Calculated properties

1. monoclinic O₂Zr [P2₁/c], F_{O} defect, charge 0, spin 1/2, on the O site with 3 Zr at a mean 2.09 Å, about C1 symmetry, nucleus: Zr with 7 O at 2.06 to 2.29 Å, 5.73 Å from the atom with the most spin: PBEsol on HSE06 geometries (remark: hardly checked against measurements for such a metal; much of the isotropic part may be the PAW potential's error; the isotropic part is numerically unsure by about 3 MHz; the orbital term is left out, and may be large; the isotropic part lacks core polarization) ⁹¹Zr isotropic hyperfine coupling constant -7.23 MHz